DFT results

ordered Ba$_{0.5}$Sr$_{0.5}$Ge$_{2}$(01$\bar{1}$2) surface in P$\bar{3}$m1, #164 / DFT (r2SCAN) / E$_{surf}$: 0.6 J/m^2